TiBiFe2O6 [R3]
functional: DFT (r2SCAN)
remark: doubtful: it includes the strain energy of another functional's geometry
formation enthalpy: -1.9 eV per atom